HSE06 predicts that the point defect v_P^0 (3-fold site) in Sc2Ni12P7 (P-6) (42 atoms per supercell) has an electronic DOS in a window of about ±0.4 eV centered on the Fermi energy of 0.389 states/eV per atom.
SevenNet-l3i5 (machine-learned potential) predicts that Mn2CoAl (P4mm) has a ΔEf of -0.24 eV/atom.
optPBE-vdW predicts that the point defect P_S (site 1 of 2) in PbSnSSe (Cm) (1 out of 9) (remark: doubtful: it includes the strain energy of another functional's geometry) has a substitution energy E_sub of 1.46 eV.
MS0 gives CrIr2Rh (I-4m2) an electronic DOS in a window of about ±0.2 eV centered on the Fermi energy of 0.756 states/eV per atom, a mean magnitude of the group velocity on the Fermi surface of 4.457 10⁵ m/s, a spin polarization around the Fermi energy of 21.72 % and a max. atomic spin moment ms of 1.918 μB.